Calculations on the etch step (*O)3Si(OH) + H2O(g) + H2O(g) → (*O)2Si(OH)2 + *OH + H2O(g) (H2O breaking the Si-O back bond, with a second H2O as the proton's relay) on amorphous SiO$_{2}$ terminated with free OH groups at 1.4 per nm² (surface Si with pre-reaction bonds to O of 1.62, 1.64, 1.64 and 1.66 Å, of which the 1.66 Å one breaks, lateral cell area 1.45 nm²) with r2SCAN+rVV10 (remark: one patch of a glass that a learned potential made; one site of one small amorphous model; the surface is metastable, as it has a lower form) yield a slab valence band maximum (VBM) including surface states, relative to vacuum, before reaction of -8.00 eV, a lowest unoccupied level of the slab relative to the vacuum level before reaction of -2.22 eV and a change in outward dipole moment per cell from the initial surface to the transition state of -0.09 e Å.
Calculations on a Zn atom (bonded to 4 O at 1.94 to 2.14 Å) (the lower in coupling of 2 such) in amorphous 1:1:2 indium-gallium-zinc oxide (quenched sample no. 7, free of defects) with LAK on r2SCAN geometries (remark: such values missed their lab check; a learned potential made the glass) yield an electric quadrupole interaction constant C_Q(⁶⁷Zn) of -22.6 MHz.
Calculations on a pair made of a Ca atom occupying a Ga lattice site and a N monovacancy (Ca$_{Ga}$–V$_{N}$) in wurtzite GaN (charge +1, spin 1/2, about Cs symmetry, nucleus: Ga with 4 N at 1.93 to 1.99 Å, 3.04 Å from the atom with the most spin, mean of 2 alike) with HSE (remark: rough, as it's sensitive to the k-mesh; the isotropic part lacks core polarization) yield a Fermi contact term for ⁶⁹Ga of 29.6 MHz and a dipolar hyperfine coupling T(⁶⁹Ga) (A∥ = A$_{iso}$ + 2T) of 1.71 MHz.
With HSE06 + transition-state theory with a kT/h prefactor, we obtain for a threefold-coordinated Al with a dangling bond (bonded to three N) near Si$_{3}$N$_{4}$/Al$_{0.25}$Ga$_{0.75}$N interfaces on polar Al$_{0.25}$Ga$_{0.75}$N faces (0.7 Å into the Al0.25Ga0.75N from interface 1, the metal face, (0001), of Al0.25Ga0.75N against Si3N4, total charge 0, reaction: Al-H → bare Al + H on a nearby anion) (remark: one path at one site in one model; not checked against measurements) a decadic logarithm of the forward rate constant in 1/s, corrected for zero-point energy, at 125 °C of -15.0 and a decadic logarithm of the forward rate constant in 1/s, corrected for zero-point energy, at 400 °C of -3.4.
Calculations on a C atom (bonded to 2 O and C, and to C of the surface) of intact adsorbed acetic acid on clean diamond C(100)(2×1), symmetric-dimer reconstruction (coverage 0.99 × 10¹⁴ cm⁻²) with HSE06 ΔSCF on r2SCAN+rVV10 geometries (remark: not checked against measurements; a lower magnetic state wasn't used; at best metastable, as a reacted form is lower) yield a C 1s core-level shift with respect to C bound to 2 O and another C in gaseous AcOH of -2.35 eV.
Calculations on the reaction Ru(EtCp)(dmpd)* → Ru(cyclo[C(CH2CH3)CCHCHCH])(dmpd)* + H* on Ru(10-15) (dmpd: 2,4-dimethylpentadienyl) with harmonic transition-state theory on rev-vdW-DF2 (remark: this method missed its lab check on barriers; an adsorbate's ring lies on the surface, and has nearly left its metal; the barrier may be far too high, as the path may not begin at the reactant's lowest pose; no saddle, as the path falls straight to the products) yield a common logarithm of the rate constant of the back reaction in s⁻¹ per site, at 300 °C and unit coverages of -4.5.
With PW6B95-D3(BJ)//ωB97X-D3(BJ), we obtain for the protolytic elimination of CH$_{4}$ from SiCl(CH$_{3}$)$_{2}$(NH$_{2}$) + NH$_{3}$ to form SiCl(CH$_{3}$)(NH$_{2}$)$_{2}$ in the gas phase a molar reaction enthalpy Δ$_{r}$H at T = 298 K of -66.1 kJ mol⁻¹.
With transition-state theory with Eckart tunneling on ωB97M-V//ωB97X-D3(BJ), we obtain for the protolytic elimination of HCl from Ta(CH$_{3}$O)$_{2}$Cl$_{3}$ + CH$_{3}$OH to form Ta(CH$_{3}$O)$_{3}$Cl$_{2}$ in the gas phase (remark: this method missed its lab check on rates; overstated, as the saddle lies below the reactants) a log10 k$_{HPL}$ at 100 °C (k in cm³/molecule/s) of -13.2, a log10 k$_{HPL}$ at 200 °C (k in cm³/molecule/s) of -13.4, a log10 k$_{HPL}$ at 300 °C (k in cm³/molecule/s) of -13.5 and a log10 k$_{HPL}$ at 400 °C (k in cm³/molecule/s) of -13.6.
With HSE, we obtain for O-vacancy-assisted migration of O-site Cl in alpha-quartz GeO$_{2}$ (path: the lowest for long-range travel along one line, charge +3) (remark: the pair may not be bound; a rival form or path lies close; depends on the cell's size; not checked against measurements) a migration volume ΔV$_{m}$ = ∂E$_{m}$/∂P of -20.0 Å³, a slope of migration energy vs. tensile biaxial strain in the (001) plane of 17 meV/%, a minimum strain derivative of the migration barrier over orientations, uniaxial stress along [100] (tensile strain positive) of -105 meV/% and a max. dE_m/dε over orientations (uniaxial stress ∥ [100], tensile ε > 0) of 86 meV/%.
Calculations on an O atom (bonded to 1 In and 2 Ga at 1.79 to 2.34 Å) in amorphous In-Ga oxide (In:Ga = 1:5) (defect-free, quenched sample 8) with LAK on r2SCAN geometries (remark: such values missed their lab check; a learned potential made the glass) yield a ¹⁷O quadrupole coupling C_Q (eQV_zz/h) of 5.13 MHz.
Calculations on Ga/Fe(100) (single adatom) with r2SCAN+rVV10 (remark: this method missed its lab check on barriers) yield an adatom migration barrier for hopping in the most favourable direction of 0.922 eV and an adatom–surface atom exchange barrier, E$_{ex}$ of 1.037 eV.
With RPBE ΔSCF on r2SCAN+rVV10 geometries, we obtain for a surface Ni atom (bonded to H and 5 Si, and to Si of the adsorbate; 0.2 Å above the adsorbate-free surface's top heavy atom) beside intact adsorbed SiH3(NMe2) on bare, unpassivated NiSi(010) (space group No. 62, Pnma setting, b shortest) (coverage 0.89 × 10¹⁴ cm⁻²) (remark: its lab check passed, but had no case like this; the thin slab distorts; the surface is metastable, as it has a lower form; its calibration, in a metal, may not carry over) a Ni 2p3/2 binding energy (referenced to the Fermi level, calibrated to one measured line) of 853.25 eV.